[r²SCAN] amorphous In-Ga mixed oxide with a molar In-to-Ga ratio of 1:2, In atom (bonded to 6 O; 2.72 Å from the defect) at interstitial H (charge -1; as a hydroxyl; nearest metals Ga at 2.5 Å, In at 2.6 Å, Ga at 2.7 Å, In at 2.7 Å and In at 3.5 Å) (remark: not checked against measurements; a learned potential made the glass; metals trap two of the electrons, and in HSE06 such forms are almost never as stable as charge +1; includes a lasting rearrangement of the glass; without the cell's charged background, about 0.2 eV higher per unit of positive charge; with the core hole its sign may differ): initial-state ΔBE(In 1s) vs. the In mean in the defect-free film = -0.37 eV, initial-state In 1s core-level binding energy shift relative to the same atom in the defect-free structure = 0.13 eV
[ωB97M-V//ωB97X-D3(BJ)] gaseous TaH2Cl, name: chlorodihydridotantalum (remark: a ground state's spin is unsure): Ta 5d weight in the excess-electron MO of the relaxed anion = 89 %, Cl 3p weight in the excess-electron MO of the relaxed anion = 6 %, proportion of the additional electron's orbital in the relaxed negative ion not described by the free atoms' occupied shells = 5 %, r_rms (added-electron orbital, anion at its optimized geometry) = 1.5 Å
[rev-vdW-DF2] cluster of 2 tungsten atoms on an octahedrally coordinated (1T) HfS2 monolayer, unreacted on the surface (remark: the same calculation in r2SCAN+rVV10 missed its lab check; rests on an intact structure that is metastable against reacting with the surface): energy of the heaped or upright form less the flat-lying form = 0.76 eV
[r2SCAN+rVV10] free-standing monolayer 1H-MoS2 with a 21.8°, S-S-bonded 5-7 tilt boundary and one adsorbed Zn atom (remark: not checked against measurements; the saddle is unconfirmed; a trap on the path costs more to leave): penetration barrier through the sheet from the landing site = 0.16 eV
[r2SCAN+rVV10] polar orthorhombic (Pca21) ZrO2 with La on 6.25% of the cation sites and F on 3.12% of the anion sites, fully relaxed Zr30La2O62F2 supercell, one special quasi-random structure: effective coordination number of lanthanum = 6.9, average bond length of La = 2.375 Å, effective coordination number of zirconium = 6.7, average bond length of Zr = 2.147 Å, effective coordination number of oxygen = 3.3, average bond length of O = 2.152 Å
[transition-state theory on ωB97M-V//r2SCAN+rVV10 with a CCSD(T) cluster correction] Si(100)-(2×1) with one OH and one H on each dimer, all OH on the same side of the dimer row, etch step (*Si)2(*SiH)Si(OH) + HF(g) → (*Si)(*SiH)SiF(OH) + *SiH (HF breaking the Si-Si back bond), 1.18 nm^2 surface supercell (remark: r2SCAN+rVV10 missed its lab check on barriers): lg(r/s⁻¹) per free surface site at 25 °C, starting from the gas at a pressure of 1 Torr = -19.5, lg(r/s⁻¹) per free surface site at 250 °C, starting from the gas at a pressure of 1 Torr = -9.8, lg(r/s⁻¹) per free surface site at 600 °C, starting from the gas at a pressure of 1 Torr = -4.6, log10 of the rate coefficient in s⁻¹ for crossing the activation barrier from the adsorbed state, 25 °C = -19.3, log10 of the rate coefficient in s⁻¹ for crossing the activation barrier from the adsorbed state, 250 °C = -5.3, log10 of the rate coefficient in s⁻¹ for crossing the activation barrier from the adsorbed state, 600 °C = 2.1
[HISS] hexagonal GaN, defect pair of cadmium replacing gallium and the nitrogen vacancy, spin magnetic moments of 1 and 0 μB in charge states +1 and 0, respectively (remark: one charge is never the lowest (negative U); from an extrapolated curve; such barriers missed their lab check, and real ones can be far lower): classical hole-capture energy barrier from the crossing of the configuration-coordinate curves, initial charge 0 = 0.01 eV
[LDA] polar orthorhombic (Pca21) HfO2 with La on 6.25% of the cation sites and compensating vacancies on 1.56% of the O sites, (001) film, εxx = εyy = +2%, single SQS cell (Hf30La2O63) (remark: not checked against measurements): tr(ε^S)/3 (static, relative) = 24.1, out-of-plane static dielectric constant at fixed strain = 24.1, mean optical dielectric constant = 5.12, ε11^S (static, a = long axis) = 21.4, static dielectric constant along b at fixed strain = 26.8, static dielectric constant parallel to the polarization axis c at constant strain = 24.1
[scalar-relativistic r2SCAN] neutral Cu atom interacting with a neutral La atom in vacuum, different orbitals for different spins, lowest state found: number of excess majority-spin electrons at a distance of 1 Å = 2, number of excess majority-spin electrons at a distance of 1.1 Å = 2, number of excess majority-spin electrons at a distance of 1.2 Å = 2, number of excess majority-spin electrons at a distance of 1.3 Å = 2, number of excess majority-spin electrons at a distance of 1.4 Å = 2, number of excess majority-spin electrons at a distance of 1.5 Å = 2
[RPBE//rev-vdW-DF2] reaction Ru(EtCp)2* → Ru(EtCp)* + (EtCp)* on Ru(0001) precovered with 1.3 (EtCp) per nm², cell cross-section 1.59 nm^2 (remark: DFT didn't follow the whole path; the reactant is unbound in this method, so this means little): reaction barrier measured from the adsorbed reactant = 1.54 eV
[RPBE ΔSCF on r2SCAN+rVV10 geometries] bare TiN(100) surface, C atom (bonded to H, 2 C and Zr; one of 5 alike) of intact adsorbed ZrCp(NMe2)3, at a coverage of 0.86/nm² (remark: not checked against measurements; the hole is probably overscreened in this small cell; a charge-transfer final state, so the main line may lie higher): core-level C 1s binding-energy shift (relative to C bonded to H, 2 C and Zr in gaseous ZrCp(NMe2)3, after adding the adsorbate-free surface's work function) = -1.79 eV
[PBEsol on rescaled r2SCAN geometries] Rh-Al compound RhAl (Pm-3m) (remark: not checked against measurements): bulk Sharvin conductance per unit area in the [011] direction at 300 K = 0.423 ×10¹⁵ S/m²